{"compound": "monoclinic HfO2", "space_group": "P21/c", "system": "interstitial F next to interstitial H, charge 0, C1 symmetry, local vibrational mode: the highest of 2, mainly a stretch of O-H", "method": "DFT-r2SCAN", "remark": "the neighbours' giving way would lower it by roughly 2%", "anharmonic fundamental wavenumber without mode coupling [cm^-1]": 3405, "anharmonic v = 0 → 2 transition wavenumber [cm^-1]": 6610, "anharmonically corrected fundamental band position after H-to-D exchange [cm^-1]": 2516, "ν(H)/ν(D) (anharmonic)": 1.354, "relative anharmonic correction to the harmonic frequency [%]": -5.4}